Computed values

formula	space group	method	remark	bulk modulus [GPa]
Co2ZnSn	Fm-3m	DFT-HSE06	doubtful	61
Cd2 Mg1 S2 Te1	P3m1, No. 156	DFT-PBEsol	-	50
MgScCu2Ga2	P-3m1	DFT-PBEsol	-	85
Ba2 Cu1 S3	Immm, No. 71	DFT-HSE06	-	48
Be4 Br6 Cl1 I1	P1, No. 1	SevenNet-l3i5+D3(BJ) (machine-learned potential)	-	11
Ag3 Nb1 Se4	P-43m, No. 215	DFT-PBEsol	-	26
Ba1 Mg1 N2 Rh2	P4/mmm, No. 123	DFT-PBEsol	-	100
Ca4PNBr2	P2/m	PET-OMAD-S (machine-learned potential)	-	45
Sc2AgAl	P4/mmm	DFT-HSE06	-	82
Y6Sb3TeSe2	C2/m	DFT-PBEsol	-	72
ZrTi3S8	P1	PET-OMAD-S (machine-learned potential)	-	82
S3 Se3 Te2 W4	P1, No. 1	SevenNet-0+D3(BJ) (machine-learned potential)	-	49
Ti6InSn	P-6m2	DFT-PBEsol	-	122
ordered Ti0.5Zr0.5Zn	Fm-3m, No. 225	DFT-HSE06	-	115
Nb6RuIr	Pm-3	PET-OMAD-S (machine-learned potential)	-	199
NaYOsH6	F-43m	PBEsol+D3(BJ)	-	79
Br3 Cu2 I3 Te1	P1, No. 1	HSE06+D3(BJ)	-	20
Be2 Cd3 Se2 Te3	R3m, No. 160	DFT-PBEsol	-	50
Au1 Br3 Fr4	Cmmm, No. 65	DFT-PBEsol	-	12
Mg1 Sn1 Zr6	P-6m2, No. 187	PET-OMAD-S (machine-learned potential)	-	92
Ni2 Pt2 W1	C2/m, No. 12	DFT-HSE06	-	281
Ag1 Pt1 Zn6	P-6m2, No. 187	DFT-PBEsol	-	129
CdInGaSnAs4	I-4	DFT-PBEsol	-	58
Ni2 Pd1 Pt3 Sb6	R-3, No. 148	MACE-MPA-0 (machine-learned potential)	-	112